With DFT-PBEsol, we obtain for a BaSrMgAs2(010) slab [Cmc21] (17.3 Å film) a surface energy γ of 0.69 J m⁻². With DFT-PBEsol, we obtain for the (11-20) surface of YZrPSe [R3m] (7.5 Å film) a surface energy γ of 1.42 J m⁻². Calculations on the (010) surface of Ge3Se2Te [P21/m] (8.1 Å film) with DFT-PBEsol yield a surface energy γ of 0.28 J m⁻². With hybrid DFT (HSE06), we obtain for an YRhGe(110) slab [Pnma] (9.1 Å film) (remark: doubtful: it includes the strain energy of another functional's geometry) a surface energy γ of 1.81 J m⁻². With PET-OMAD-S (machine-learned potential), we obtain for an Au6Ag5Cu(001) slab [Immm] (12.1 Å film) a surface energy γ of 1.19 J m⁻². Calculations on a VW3Cr4(110) slab [P4/mmm] (6.3 Å film) with r2SCAN+rVV10 yield a surface energy γ of 3.90 J m⁻². Calculations on a Ti5Mo(110) slab [P-1] (10.5 Å film) with PET-MAD-S 1.6 (machine-learned potential) yield a surface energy γ of 2.44 J m⁻². Calculations on a CoNiB(010) slab [Fdd2] (9.2 Å film) with hybrid DFT (HSE06) (remark: doubtful: it includes the strain energy of another functional's geometry) yield a surface energy γ of 2.43 J m⁻². Calculations on the (10-10) surface of Zr3Mn3Ge2Si [P-62m] (11.3 Å film) with MACE-MPA-0 (machine-learned potential) yield a surface energy γ of 1.94 J m⁻². Calculations on a HfPdCuGa(110) slab [F-43m] (4.4 Å film) with DFT-PBEsol yield a surface energy γ of 1.70 J m⁻². With hybrid DFT (HSE06), we obtain for an YCuBi2(100) slab [P4/nmm] (9.0 Å film) (remark: doubtful: it includes the strain energy of another functional's geometry) a surface energy γ of 0.71 J m⁻². Calculations on a SrSc2In3(101) slab [P4/mmm] (13.8 Å film) with DFT (r2SCAN) yield a surface energy γ of 0.97 J m⁻². With DFT (r2SCAN), we obtain for a Hf2AlSi2(100) slab [Immm] (5.7 Å film) a surface energy γ of 1.96 J m⁻². With rev-vdW-DF2, we obtain for a BeCd2SeTe2(100) slab [I-4m2] (6.4 Å film) (remark: doubtful: it includes the strain energy of another functional's geometry) a surface energy γ of 0.43 J m⁻². Calculations on a Cs2PbSn2Te4(010) slab [C2/m] (6.6 Å film) with PET-MAD-S 1.6 (machine-learned potential) yield a surface energy γ of 0.32 J m⁻². With r2SCAN+D3(BJ), we obtain for the (110) surface of CsCl-type CsH [Pm-3m] (10.5 Å film) (remark: doubtful: it includes the strain energy of another functional's geometry) a surface energy γ of 0.25 J m⁻². Calculations on a Ti3Pd7(100) slab [C2/m] (6.9 Å film) with r2SCAN+SOC (remark: doubtful: it includes the strain energy of another functional's geometry) yield a surface energy γ of 1.99 J m⁻². Calculations on a VCo3(0001) slab [R-3m] (13.9 Å film) with DFT-PBEsol (remark: doubtful) yield a surface energy γ of 3.01 J m⁻². Calculations on a Hf5C4N(010) slab [Immm] (9.2 Å film) with optPBE-vdW (remark: doubtful: it includes the strain energy of another functional's geometry) yield a surface energy γ of 1.90 J m⁻². With r2SCAN+SOC, we obtain for the (100) surface of BaSrSi [Pnma] (12.6 Å film) (remark: doubtful: it includes the strain energy of another functional's geometry) a surface energy γ of 0.54 J m⁻². Experimentally, Sn (I41/amd) has a mean surface energy of 0.685 J/m² (in Sn vapour, wire stretching). Calculations on a bct tin(001) slab [I4/mmm] (21.9 Å film) with DFT-PBEsol yield a surface energy γ of 0.51 J m⁻². Calculations on a BaSiTe3(010) slab [P-1] (7.7 Å film) with DFT (r2SCAN) yield a surface energy γ of 0.22 J m⁻². With hybrid DFT (HSE06), we obtain for the (0001) surface of Bi3Se3O [P63/m] (15.1 Å film) (remark: doubtful: it includes the strain energy of another functional's geometry) a surface energy γ of 0.14 J m⁻². Calculations on an In2PSb(010) slab [Cm] (6.6 Å film) with HISS+SOC (remark: doubtful: it includes the strain energy of another functional's geometry) yield a surface energy γ of 0.60 J m⁻².